Computed values

We ran r2SCAN+U on Ni2V2O7 [#14] and found that its C11 is 193 GPa, its C12 is 73.3 GPa, its C13 is 77.1 GPa, its C22 is 198 GPa, its C23 is 85.2 GPa and its C33 is 196 GPa. We ran r2SCAN on Nb3V3Sb2 [#25] and found that its C11 is 364 GPa, its C12 is 100 GPa, its C13 is 95.2 GPa, its C22 is 300 GPa, its C23 is 114 GPa and its C33 is 331 GPa.